Relaxed structures from a DFT study of Cr on Si's site at the Si core of the Frank partial of vacancy type in SiC (P63mc)

They can include metastable forms and reference structures, such as a clean host or a free molecule. Learned potentials proposed many of the starting structures, and made any amorphous part.

The defect in the dipole's cell (C360CrSi359, charge -3, net moment 3 μB), relaxed in r2SCAN:
720
Lattice="15.9459 -19.0004 0.0069 16.0182 19.0004 0.1043 0 0 12.3107" pbc="T T T"
C 14.189 -6.488 0.044
C 21.252 -8.991 0.051
Si 24.797 -8.01 0.071
C 19.473 -6.547 0.061
C 24.797 -6.145 0.072
Si 15.977 -5.928 0.058
Si 21.231 -5.851 0.066
Si 26.502 -5.191 0.083
C 16.017 -4.059 0.085
C 21.233 -4.003 0.074
C 10.7 -3.711 0.06
Si 17.786 -3.435 0.086
Si 12.54 -3.337 0.089
C 26.467 -3.265 0.087
C 17.848 -1.566 0.108
Si 16.119 -0.935 0.127
Si 21.326 -0.92 0.071
C 16.105 0.931 0.149
C 21.251 0.912 0.092
Si 19.537 1.537 0.113
C 8.985 2.869 0.114
C 14.285 3.414 0.142
C 19.49 3.413 0.111
Si 10.729 3.754 0.142
Si 21.271 3.93 0.104
Si 16.03 4.056 0.125
C 10.688 5.613 0.108
Si 7.121 5.756 0.063
C 21.284 5.815 0.095
C 16.007 5.932 0.106
Si 12.457 6.386 0.108
Si 17.774 6.563 0.098
C 7.131 7.661 0.063
C 12.466 8.264 0.091
C 17.767 8.459 0.084
Si 10.659 8.702 0.085
Si 15.992 9.08 0.085
C 10.661 10.581 0.071
C 12.677 -1.511 0.165
Si 10.97 -0.868 0.219
Si 14.378 1.552 0.179
C 11.031 0.921 0.277
Si 9.214 1.027 0.388
Si 6.353 0.228 1.225
C 7.994 -3.324 1.407
Si 4.456 -2.309 1.426
C 4.497 -0.359 1.354
C 16.802 -16.748 1.487
C 18.629 -14.196 1.526
C 13.265 -14.01 1.519
Si 15.05 -13.473 1.525
Si 20.412 -13.512 1.549
C 15.055 -11.558 1.547
C 9.733 -11.11 1.528
Si 13.291 -10.823 1.542
C 7.944 -8.399 1.507
Si 11.512 -8.153 1.542
C 6.163 -5.683 1.481
Si 7.967 -5.233 1.465
C 2.631 -2.905 1.458
Si 0.802 0.325 1.45
C 6.352 2.287 1.48
Si 2.673 2.881 1.479
C 20.407 -11.584 1.574
Si 18.612 -10.99 1.562
C 18.597 -9.095 1.578
C 13.266 -8.929 1.556
C 23.925 -8.736 1.603
Si 16.83 -8.453 1.574
Si 22.121 -8.285 1.593
C 16.837 -6.567 1.594
C 22.117 -6.422 1.603
C 11.513 -6.269 1.555
Si 18.606 -5.931 1.602
Si 13.334 -5.833 1.585
Si 23.865 -5.649 1.605
C 18.631 -4.065 1.621
C 13.387 -3.984 1.624
C 23.831 -3.833 1.609
Si 15.174 -3.417 1.63
Si 20.392 -3.398 1.62
Si 9.811 -3.013 1.602
C 29.118 -2.924 1.598
Si 25.397 -2.716 1.606
C 20.463 -1.545 1.636
Si 18.722 -0.94 1.647
Cr 23.967 -0.626 1.606
C 30.929 -0.3 1.58
C 25.557 0.549 1.576
Si 27.336 0.569 1.59
C 27.453 2.574 1.607
Si 29.235 3.057 1.606
Si 8.036 3.315 1.627
C 22.125 3.278 1.637
Si 23.9 3.742 1.615
Si 18.648 4.041 1.65
C 8.031 5.225 1.614
C 23.942 5.612 1.619
C 13.368 5.848 1.649
C 18.642 5.923 1.636
Si 25.759 5.982 1.622
Si 9.778 6.11 1.639
Si 15.125 6.54 1.642
Si 20.426 6.477 1.628
C 9.798 7.993 1.625
Si 7.984 8.391 1.604
C 15.12 8.428 1.627
C 20.42 8.372 1.619
Si 23.995 8.702 1.619
Si 13.326 8.957 1.626
Si 18.659 9.065 1.619
C 13.315 10.855 1.612
C 18.643 10.968 1.607
Si 11.504 11.334 1.607
Si 22.202 11.401 1.605
Si 16.858 11.632 1.607
C 11.49 13.247 1.6
C 16.843 13.554 1.594
Si 13.211 14.109 1.598
Si 18.638 14.169 1.585
Si 14.974 16.761 1.581
C 15.258 -1.554 1.666
Si 13.538 -0.914 1.7
C 13.551 0.928 1.728
C 18.687 0.925 1.665
Si 22.217 1.376 1.652
Si 16.957 1.558 1.679
C 11.672 3.326 1.692
C 16.89 3.438 1.663
Si 13.405 3.995 1.677
C 9.94 -1.179 1.788
Si 11.817 1.511 1.788
C 8.756 -0.07 2.038
C 7.279 -0.564 2.609
Si 7.177 -2.516 2.902
Si 3.57 0.305 2.93
C 14.077 -16.681 3.038
Si 15.891 -16.094 3.035
Si 8.845 -7.862 3.045
C 8.828 -5.958 3.022
Si 5.311 -4.956 3.013
C 5.345 -3.009 2.974
C 1.734 -0.324 2.977
C 3.596 2.239 3.009
Si 5.408 2.911 3.029
C 15.93 -14.165 3.06
Si 17.722 -13.551 3.07
Si 12.392 -13.299 3.061
C 17.725 -11.632 3.096
C 12.39 -11.382 3.078
Si 15.949 -10.964 3.091
Si 21.268 -10.875 3.12
Si 10.637 -10.581 3.069
C 15.936 -9.07 3.108
C 21.252 -8.991 3.126
C 10.599 -8.684 3.075
Si 14.177 -8.366 3.101
Si 19.473 -8.428 3.122
Si 24.797 -8.011 3.139
C 14.189 -6.488 3.122
C 19.473 -6.547 3.139
C 24.797 -6.146 3.138
Si 15.977 -5.928 3.136
Si 21.231 -5.851 3.143
Si 10.656 -5.577 3.094
Si 26.502 -5.192 3.13
C 10.7 -3.711 3.138
Si 22.977 -3.278 3.149
C 26.468 -3.265 3.124
Si 28.155 -2.308 3.133
C 28.152 -0.257 3.139
Si 29.998 0.358 3.132
Si 24.673 1.19 3.087
Si 26.569 3.31 3.142
C 5.39 4.875 3.081
Si 7.121 5.756 3.141
C 7.131 7.661 3.14
C 10.661 10.581 3.144
C 21.304 10.833 3.145
C 15.973 10.983 3.149
Si 14.172 11.566 3.147
Si 19.539 11.576 3.143
C 14.148 13.502 3.137
C 19.528 13.5 3.127
Si 15.927 14.191 3.132
C 15.911 16.118 3.119
Si 17.729 16.75 3.101
C 16.017 -4.059 3.164
C 21.234 -4.003 3.16
Si 17.786 -3.435 3.164
Si 12.54 -3.337 3.167
C 17.849 -1.565 3.186
C 12.676 -1.511 3.241
Si 16.12 -0.935 3.203
Si 21.329 -0.921 3.2
C 16.106 0.931 3.219
C 21.272 0.912 3.229
Si 19.547 1.536 3.208
C 8.985 2.869 3.191
C 24.723 3.06 3.151
C 14.285 3.413 3.217
C 19.493 3.412 3.188
Si 10.729 3.754 3.219
Si 21.273 3.929 3.172
Si 16.03 4.056 3.2
C 26.615 5.246 3.161
C 10.687 5.613 3.185
C 21.286 5.813 3.163
C 16.007 5.932 3.181
Si 23.084 6.295 3.155
Si 12.457 6.386 3.185
Si 17.775 6.563 3.173
C 23.079 8.183 3.156
C 12.466 8.264 3.168
C 17.767 8.459 3.16
Si 10.659 8.702 3.161
Si 21.325 8.935 3.154
Si 15.992 9.08 3.162
C 23.055 -1.456 3.254
Si 10.97 -0.868 3.296
Si 14.379 1.552 3.252
C 11.031 0.921 3.353
Si 9.213 1.027 3.465
Si 6.353 0.228 4.303
C 4.497 -0.359 4.433
Si 7.966 -5.233 4.543
C 7.993 -3.324 4.485
C 2.632 -2.905 4.536
Si 4.456 -2.31 4.504
Si 0.801 0.323 4.532
C 16.801 -16.75 4.568
C 18.628 -14.197 4.604
C 13.246 -14.035 4.597
Si 15.039 -13.487 4.602
Si 20.412 -13.513 4.627
C 15.048 -11.567 4.624
C 9.733 -11.108 4.606
Si 18.612 -10.991 4.641
Si 13.288 -10.825 4.621
C 13.265 -8.931 4.634
C 7.944 -8.399 4.584
Si 11.511 -8.153 4.619
C 11.513 -6.269 4.633
C 6.162 -5.684 4.558
C 6.352 2.287 4.558
Si 2.672 2.879 4.558
C 20.406 -11.584 4.651
C 18.598 -9.094 4.656
C 23.926 -8.737 4.678
Si 16.829 -8.453 4.653
Si 22.119 -8.294 4.67
C 16.837 -6.567 4.673
C 22.114 -6.434 4.681
Si 18.606 -5.932 4.679
Si 13.333 -5.833 4.663
Si 23.864 -5.692 4.682
C 18.629 -4.066 4.701
C 13.386 -3.984 4.702
C 23.838 -3.89 4.688
Si 15.173 -3.417 4.707
Si 20.385 -3.397 4.698
Si 9.811 -3.013 4.68
Si 25.476 -2.938 4.679
C 29.115 -2.927 4.674
C 15.257 -1.553 4.743
C 20.434 -1.546 4.734
Si 24.182 -1.079 4.671
Si 18.703 -0.937 4.733
C 30.927 -0.303 4.665
C 25.338 0.429 4.682
Si 27.224 0.517 4.669
C 18.665 0.927 4.741
C 27.391 2.519 4.685
Si 29.2 3.024 4.682
Si 8.037 3.314 4.705
C 22.101 3.333 4.727
C 16.887 3.44 4.739
Si 23.89 3.758 4.69
Si 18.645 4.043 4.725
C 8.032 5.225 4.692
C 23.941 5.623 4.692
C 13.368 5.847 4.726
C 18.641 5.924 4.712
Si 25.759 5.985 4.7
Si 9.778 6.11 4.716
Si 15.125 6.54 4.718
Si 20.425 6.48 4.701
C 9.799 7.992 4.702
Si 7.985 8.389 4.681
C 15.12 8.427 4.704
C 20.42 8.373 4.693
Si 23.995 8.703 4.696
Si 13.327 8.955 4.703
Si 18.659 9.065 4.696
C 13.315 10.854 4.688
C 18.643 10.968 4.684
Si 11.504 11.33 4.679
Si 22.202 11.401 4.682
Si 16.858 11.632 4.685
C 11.486 13.245 4.667
C 16.843 13.554 4.672
Si 13.211 14.106 4.673
Si 18.638 14.169 4.663
Si 14.974 16.759 4.659
Si 13.537 -0.914 4.776
C 13.55 0.929 4.803
Si 22.181 1.467 4.813
Si 16.944 1.56 4.753
C 11.672 3.326 4.769
Si 13.405 3.995 4.753
C 9.94 -1.179 4.865
Si 11.817 1.511 4.865
C 8.755 -0.07 5.116
C 7.279 -0.564 5.687
Si 7.177 -2.516 5.979
Si 3.57 0.304 6.008
C 14.057 -16.692 6.115
Si 15.88 -16.1 6.112
C 15.923 -14.171 6.137
Si 17.718 -13.554 6.147
Si 12.385 -13.306 6.139
Si 10.637 -10.581 6.147
Si 8.845 -7.862 6.123
C 8.828 -5.958 6.1
Si 5.311 -4.956 6.09
C 5.345 -3.009 6.052
C 1.734 -0.326 6.055
Si 24.457 1.242 6.147
C 3.596 2.238 6.087
Si 5.408 2.91 6.107
C 17.722 -11.635 6.173
C 12.388 -11.386 6.155
Si 15.945 -10.968 6.168
Si 21.268 -10.877 6.198
C 15.935 -9.073 6.185
C 21.252 -8.994 6.205
C 10.599 -8.684 6.153
Si 14.176 -8.367 6.179
Si 19.474 -8.428 6.2
Si 24.799 -8.024 6.221
C 14.188 -6.489 6.2
C 19.476 -6.545 6.217
C 24.799 -6.163 6.222
Si 15.976 -5.928 6.214
Si 21.235 -5.855 6.22
Si 10.655 -5.577 6.171
Si 26.514 -5.234 6.221
C 16.015 -4.06 6.242
C 21.243 -3.998 6.234
C 10.7 -3.711 6.215
Si 17.783 -3.435 6.242
Si 12.539 -3.336 6.244
Si 22.988 -3.301 6.224
C 26.488 -3.314 6.223
Si 28.158 -2.322 6.214
C 23.133 -1.415 6.243
C 28.097 -0.272 6.212
Si 29.972 0.351 6.205
C 24.709 3.081 6.227
Si 26.545 3.303 6.227
C 5.389 4.874 6.158
C 26.609 5.239 6.238
Si 7.121 5.755 6.219
C 21.278 5.834 6.244
Si 23.082 6.3 6.234
C 7.131 7.661 6.218
C 23.079 8.186 6.234
C 12.469 8.262 6.246
C 17.768 8.459 6.237
Si 10.661 8.698 6.238
Si 21.324 8.936 6.232
Si 15.992 9.079 6.239
C 10.665 10.576 6.222
C 21.304 10.834 6.222
C 15.973 10.982 6.226
Si 14.172 11.563 6.225
Si 19.539 11.577 6.221
C 14.147 13.499 6.214
C 19.528 13.5 6.204
Si 15.926 14.189 6.209
C 15.91 16.116 6.197
Si 17.729 16.748 6.179
C 17.837 -1.566 6.268
C 12.675 -1.51 6.318
Si 16.111 -0.933 6.283
Si 21.332 -0.913 6.258
C 16.097 0.932 6.296
C 21.212 0.911 6.303
Si 19.507 1.54 6.285
Si 14.373 1.553 6.329
C 8.985 2.869 6.268
C 14.283 3.414 6.295
C 19.482 3.417 6.267
Si 10.729 3.754 6.297
Si 21.254 3.961 6.259
Si 16.028 4.056 6.277
C 10.688 5.612 6.262
C 16.007 5.932 6.259
Si 12.458 6.384 6.262
Si 17.775 6.564 6.25
Si 10.969 -0.867 6.373
C 11.031 0.921 6.43
Si 9.214 1.027 6.543
Si 6.354 0.228 7.38
C 4.498 -0.36 7.51
C 16.795 -16.753 7.643
C 6.162 -5.684 7.636
Si 7.966 -5.233 7.621
C 7.994 -3.324 7.563
C 2.632 -2.906 7.613
Si 4.456 -2.31 7.581
Si 0.796 0.321 7.606
C 6.353 2.287 7.636
Si 2.669 2.878 7.635
C 18.626 -14.199 7.681
C 13.241 -14.04 7.674
Si 15.035 -13.491 7.68
Si 20.411 -13.514 7.705
C 15.046 -11.57 7.702
C 20.405 -11.586 7.729
C 9.733 -11.109 7.683
Si 18.611 -10.992 7.718
Si 13.287 -10.827 7.698
C 18.598 -9.095 7.733
C 13.265 -8.932 7.711
Si 16.829 -8.454 7.729
C 7.943 -8.399 7.662
Si 22.119 -8.296 7.749
Si 11.511 -8.154 7.697
C 16.837 -6.567 7.75
C 11.513 -6.269 7.711
Si 13.333 -5.833 7.74
C 30.915 -0.307 7.736
C 25.257 0.465 7.733
Si 27.177 0.517 7.746
C 16.842 13.553 7.75
Si 18.637 14.168 7.74
Si 14.973 16.756 7.737
C 23.925 -8.742 7.758
C 22.114 -6.435 7.759
Si 18.606 -5.932 7.757
Si 23.865 -5.696 7.761
C 18.632 -4.065 7.776
C 13.385 -3.984 7.779
C 23.837 -3.887 7.764
Si 15.17 -3.416 7.785
Si 20.389 -3.401 7.775
Si 9.811 -3.013 7.758
Si 25.48 -2.945 7.763
C 29.115 -2.931 7.754
C 15.251 -1.553 7.821
C 20.458 -1.55 7.791
Si 24.192 -1.073 7.761
Si 18.708 -0.937 7.802
C 18.645 0.925 7.818
Si 22.152 1.472 7.842
Si 16.93 1.56 7.832
C 27.377 2.513 7.763
Si 29.19 3.017 7.762
Si 8.037 3.314 7.783
C 11.671 3.326 7.847
C 22.087 3.345 7.796
C 16.882 3.44 7.818
Si 23.88 3.759 7.773
Si 13.405 3.995 7.832
Si 18.639 4.046 7.805
C 8.032 5.225 7.77
C 23.937 5.625 7.773
C 13.369 5.847 7.804
C 18.639 5.927 7.791
Si 25.755 5.982 7.779
Si 9.779 6.109 7.795
Si 15.126 6.539 7.797
Si 20.422 6.488 7.784
C 9.8 7.991 7.78
Si 7.985 8.386 7.76
C 15.122 8.426 7.782
C 20.418 8.378 7.774
Si 23.995 8.703 7.774
Si 13.329 8.952 7.782
Si 18.658 9.067 7.774
C 13.318 10.85 7.767
C 18.642 10.969 7.762
Si 11.507 11.32 7.762
Si 22.201 11.401 7.76
Si 16.857 11.632 7.763
C 11.492 13.23 7.756
Si 13.213 14.1 7.754
C 9.941 -1.179 7.943
Si 13.533 -0.913 7.854
C 13.549 0.93 7.882
Si 11.816 1.511 7.943
C 8.756 -0.069 8.194
C 7.279 -0.564 8.765
C 5.345 -3.009 9.13
Si 7.177 -2.516 9.057
C 1.734 -0.326 9.129
Si 3.57 0.304 9.083
C 14.056 -16.692 9.19
Si 15.88 -16.1 9.188
C 15.923 -14.171 9.214
Si 17.718 -13.554 9.224
Si 12.384 -13.306 9.217
C 12.388 -11.387 9.233
Si 15.945 -10.968 9.245
Si 10.637 -10.582 9.224
C 10.599 -8.684 9.23
Si 8.845 -7.862 9.201
C 8.828 -5.958 9.178
Si 10.655 -5.577 9.249
Si 5.311 -4.956 9.168
C 3.596 2.238 9.163
Si 5.408 2.91 9.184
C 5.389 4.874 9.236
C 17.722 -11.635 9.25
Si 21.268 -10.877 9.276
C 15.935 -9.073 9.262
C 21.252 -8.994 9.283
Si 14.176 -8.367 9.256
Si 19.474 -8.428 9.277
Si 24.798 -8.024 9.3
C 14.188 -6.489 9.277
C 19.476 -6.545 9.294
C 24.799 -6.163 9.3
Si 15.976 -5.928 9.291
Si 21.235 -5.855 9.3
Si 26.514 -5.233 9.305
C 16.015 -4.06 9.318
C 21.243 -3.998 9.311
C 10.7 -3.711 9.293
Si 17.782 -3.435 9.318
Si 12.54 -3.336 9.323
Si 22.988 -3.3 9.307
C 26.487 -3.314 9.301
Si 28.157 -2.322 9.294
C 17.837 -1.566 9.335
C 23.131 -1.415 9.287
Si 21.328 -0.912 9.327
C 28.091 -0.273 9.281
Si 29.969 0.351 9.277
C 21.194 0.909 9.345
Si 24.43 1.241 9.3
C 8.985 2.869 9.346
C 24.706 3.081 9.307
Si 26.542 3.3 9.307
C 19.48 3.417 9.343
Si 21.252 3.961 9.334
C 26.608 5.238 9.315
C 10.688 5.612 9.341
Si 7.121 5.755 9.297
C 21.277 5.834 9.324
C 16.007 5.932 9.338
Si 23.081 6.299 9.316
Si 12.458 6.384 9.341
Si 17.774 6.564 9.33
C 7.131 7.661 9.297
C 23.079 8.186 9.313
C 12.469 8.262 9.324
C 17.768 8.46 9.317
Si 10.661 8.698 9.318
Si 21.324 8.936 9.312
Si 15.992 9.079 9.318
C 10.664 10.576 9.304
C 21.304 10.834 9.302
C 15.973 10.982 9.305
Si 14.172 11.563 9.304
Si 19.539 11.577 9.299
C 14.147 13.499 9.295
C 19.528 13.5 9.282
Si 15.926 14.189 9.288
C 15.91 16.116 9.274
Si 17.729 16.748 9.256
C 12.675 -1.51 9.398
Si 16.111 -0.933 9.357
C 16.095 0.932 9.379
Si 19.498 1.54 9.353
Si 14.372 1.553 9.41
C 14.283 3.414 9.374
Si 10.73 3.754 9.375
Si 16.028 4.057 9.358
Si 10.97 -0.867 9.452
C 11.031 0.921 9.51
Si 9.214 1.027 9.621
Si 6.353 0.228 10.458
C 7.994 -3.324 10.641
C 4.497 -0.359 10.587
C 16.8 -16.751 10.718
C 7.944 -8.4 10.741
C 6.162 -5.684 10.714
Si 7.966 -5.233 10.699
C 2.632 -2.905 10.691
Si 4.456 -2.31 10.659
Si 0.801 0.323 10.679
C 6.352 2.287 10.713
Si 2.672 2.879 10.711
C 18.628 -14.198 10.758
C 13.245 -14.035 10.752
Si 15.038 -13.487 10.758
Si 20.412 -13.513 10.782
C 15.048 -11.567 10.78
C 20.406 -11.584 10.807
C 9.733 -11.109 10.76
Si 18.612 -10.991 10.795
Si 13.288 -10.825 10.775
C 18.598 -9.094 10.81
C 13.265 -8.931 10.788
C 23.926 -8.737 10.838
Si 16.829 -8.453 10.806
Si 22.119 -8.293 10.827
Si 11.511 -8.153 10.774
C 16.836 -6.567 10.826
C 22.114 -6.434 10.837
C 11.513 -6.269 10.788
Si 18.605 -5.932 10.835
Si 13.333 -5.833 10.818
Si 23.864 -5.691 10.84
C 23.838 -3.889 10.841
Si 9.811 -3.013 10.836
Si 25.473 -2.932 10.846
C 29.115 -2.927 10.832
C 20.431 -1.548 10.849
Si 24.173 -1.07 10.849
C 30.926 -0.303 10.806
C 25.324 0.436 10.788
Si 27.213 0.517 10.827
Si 22.179 1.46 10.836
C 27.388 2.517 10.841
Si 29.198 3.022 10.841
C 8.032 5.224 10.848
Si 7.985 8.389 10.839
C 13.315 10.854 10.846
C 18.642 10.969 10.841
Si 11.504 11.33 10.846
Si 22.202 11.401 10.839
Si 16.858 11.632 10.841
C 11.486 13.245 10.844
C 16.843 13.554 10.828
Si 13.21 14.106 10.834
Si 18.638 14.169 10.818
Si 14.973 16.758 10.814
C 18.628 -4.067 10.852
C 13.386 -3.983 10.857
Si 15.173 -3.417 10.863
Si 20.384 -3.398 10.852
C 15.257 -1.553 10.9
Si 13.537 -0.913 10.933
Si 18.7 -0.936 10.872
C 18.654 0.926 10.897
Si 16.938 1.56 10.913
Si 8.037 3.314 10.86
C 11.672 3.326 10.925
C 22.097 3.334 10.863
C 16.885 3.44 10.897
Si 23.886 3.754 10.853
Si 13.405 3.995 10.911
Si 18.643 4.044 10.885
C 23.94 5.621 10.854
C 13.369 5.847 10.883
C 18.64 5.925 10.871
Si 25.758 5.983 10.857
Si 9.778 6.109 10.873
Si 15.126 6.54 10.876
Si 20.425 6.481 10.867
C 9.799 7.992 10.858
C 15.121 8.428 10.86
C 20.42 8.374 10.854
Si 23.995 8.702 10.853
Si 13.327 8.955 10.86
Si 18.659 9.066 10.854
C 9.94 -1.179 11.021
C 13.551 0.929 10.963
Si 11.817 1.511 11.022
C 8.756 -0.07 11.272
C 7.279 -0.564 11.842
Si 7.177 -2.516 12.135
Si 5.311 -4.956 12.246
C 5.345 -3.009 12.207
C 1.733 -0.324 12.207
Si 3.57 0.305 12.161
C 3.596 2.239 12.24
C 14.076 -16.682 12.266
Si 15.89 -16.094 12.264
C 15.93 -14.165 12.291
Si 17.722 -13.551 12.3
Si 12.391 -13.299 12.295
C 17.725 -11.633 12.327
C 12.39 -11.382 12.311
Si 15.949 -10.964 12.322
Si 10.637 -10.581 12.302
C 15.936 -9.07 12.339
C 10.599 -8.684 12.308
Si 14.177 -8.366 12.333
Si 8.845 -7.862 12.279
C 8.828 -5.958 12.255
Si 10.656 -5.577 12.327
C 23.052 -1.453 12.277
Si 29.997 0.357 12.349
Si 5.408 2.911 12.262
C 5.39 4.875 12.313
Si 17.729 16.75 12.333
Si 21.268 -10.875 12.354
Si 19.473 -8.428 12.355
Si 22.976 -3.276 12.38
Si 28.155 -2.307 12.374
C 28.151 -0.258 12.352
Si 24.638 1.19 12.38
C 24.722 3.062 12.384
Si 26.566 3.307 12.39
C 26.614 5.245 12.392
Si 23.083 6.294 12.394
C 23.079 8.182 12.391
Si 21.325 8.935 12.39
C 21.304 10.833 12.379
C 15.973 10.983 12.382
Si 14.172 11.566 12.382
Si 19.539 11.576 12.377
C 14.148 13.502 12.372
C 19.528 13.5 12.36
Si 15.927 14.191 12.365
C 15.911 16.118 12.352
